Calculated properties

Compound  System  Theory  Remark  Result
interstitial In near the interface of amorphous Al2O3 on amorphous InGa3Zn2O8  4.9 Å into the amorphous Al2O3 from interface 2, bonded to 5 O at charge +3, bonded to 2 O at charge +1  TASK  one site in one model; a metastable level in HSE06; includes a wider rearrangement of the stack; the defect moves or rebonds away from this site; the same calculation in HSE06 missed its lab check  ε(+3/+2) − E_VBM, a-InGa₃Zn₂O₈ 2.17 eV; ε(+2/+1) − E_VBM, a-InGa₃Zn₂O₈ 2.37 eV
N_O near the a-HfO₂/a-InGa₃Zn₂O₈ interface  a-InGa₃Zn₂O₈ side, 0.6 Å from interface 1, local coordination 1 Ga + 1 Hf + 1 Zn  r2SCAN  one site in one model; the glass itself may hold the carrier; includes a wider rearrangement of the stack; not converged with the cell's size; an unsure charge correction; the same calculation in HSE06 missed its lab check  ε(+5/+3) − E_VBM, a-InGa₃Zn₂O₈ 1.01 eV